We ran RPBE on Cu1 Ir1 [No. 221] (remark: doubtful) and found that its DOS within ~0.2 eV of E_F is 1.434 states/eV per atom and its maximum atom-resolved spin moment is 0.549 μB.
When C2 Cr1 Mo1 Te2 [No. 10] is calculated with DFT-LDA, the DOS within ~0.2 eV of E_F is 0.459 states/eV per atom.
We ran r²SCAN on a sheet of Hf2 Se3 Te3 Ti1 (+0.5% in-plane biaxial strain) and found that its DOS within ~0.2 eV of E_F is 0.171 states/eV per atom.
When SiGe [Iba2] (+3.6% biaxial strain in the (001) plane) is calculated with GFN1-xTB (tight binding), the DOS within ~0.2 eV of E_F is 0.068 states/eV per atom, the strain energy is 22.26 meV/atom and the average in-plane stress (σ_xx + σ_yy)/2 (tensile > 0) is 4.106 GPa.